(010) As3 Cu1 Sn2 surface (space group Cc) by r2SCAN+rVV10 => surface energy 0.78 J/m²
As1 Li1 O6 Te1 (space group R3) by r2SCAN+rVV10 => density ρ 5.74 g/cm^3, energy relative to competing phases 97 meV atom⁻¹, cohesive energy (E_coh) 4.04 eV/atom
ordered Sn0.1Si0.9 (space group P2_1) by r²SCAN => total magnetic moment per atom 0.00 μB per atom
Cs1 Lu2 Na1 Te4 (space group P6_3/mmc) by HSE06 => calculated band gap Eg 1.91 eV